CaZrTa2N4 (P-3m1), wavelength: 633, thickness: 10
functional: PBEsol
reflectance at 633 nm: 52 %
plasmonic quality factor −ε_1/ε_2 at 633 nm: 0.00
L*: 77
redness (a*): -3
b*: 7
metric chroma (C*): 7

zirconium monochloride (R-3m)
functional: r2SCAN+D4
reflectance at 633 nm: 32 %
solar absorptance α_s (flat surface): 65 %

SrAs (P-6m2), wavelength: 633, thickness: 10
functional: PBEsol
reflectance at 633 nm: 43 %
plasmonic quality factor −ε_1/ε_2 at 633 nm: 0.09
L*: 72
redness (a*): -1
b*: 1
metric chroma (C*): 2